Simulation summary

At the HSE06 level, the point defect Ir_{Sn} in tetragonal rutile SnO2 (charge +1, spin 1, about D2h symmetry, nucleus: Sn with 6 O at 2.06 to 2.12 Å, 3.73 Å from the atom with the most spin, mean of 4 alike) (remark: the isotropic part lacks core polarization) shows a tin-119 hyperfine tensor eigenvalue with the smallest absolute value of 13.6 MHz, a ¹¹⁹Sn hyperfine A-tensor eigenvalue with the second-largest absolute value of 13.8 MHz and an A(¹¹⁹Sn) principal value (largest in magnitude) of 14.9 MHz.